{"compound": "Fe4CoB3", "space_group": "I4/mcm", "method": "PBEsol", "shear modulus G [GPa]": 122, "tensile modulus [GPa]": 317}
{"compound": "SrSb2Te4", "space_group": "P21/m", "method": "r2SCAN", "volume [Å3/atom]": 39.1}